DFT results

Ga2Al2N3P (P3m1, #156)
functional: rMS-RPBEl
electronic DOS in a window of about ±0.2 eV centered on the Fermi energy: 0.045 states/eV per atom

Rb2YScS4 (P2/m, #10)
functional: DFT-PBEsol
mean high-frequency relative permittivity: 5.429
zero-frequency electronic refractive index (directional average): 2.330